| Formula | Case | Functional | Remark | Change in adsorption energy relative to the clean surface (positive = weaker binding) [eV] |
|---|---|---|---|---|
| H2O adsorbed on the Ru(10-15) surface with 1.8 preadsorbed Cp ligands per nm² | 1.69 nm² surface supercell | r²SCAN+rVV10//rev-vdW-DF2 | the same calculation in rev-vdW-DF2 missed its lab check on clean surfaces; the clean surface's cell may differ in width | 0.19 |
| HCHO on the (111) face of rhodium precovered by N,N′-dimethylacetamidinate at 2.5 per nm² | 1.57 nm² cell, Me-amd: N,N'-dimethylacetamidinate | rev-vdW-DF2 | this method missed its lab check on clean surfaces; the clean surface's cell may differ in width | -0.08 |
| AlH3(N(CH3)3) adsorbed on Mo(110) precovered with 5.3 I per nm² | 1.12 nm² surface supercell | RPBE//rev-vdW-DF2 | the same calculation in rev-vdW-DF2 missed its lab check on clean surfaces; it may split as it lands; an adsorbed state may be short-lived | 1.62 |
| Ir(C2H4)2Cp adsorbed on Ir(111) precovered with 1.2 (Cp) per nm² | 1.61 nm² surface supercell | rev-vdW-DF2 | this method missed its lab check on clean surfaces; it binds differently on the clean surface | 0.23 |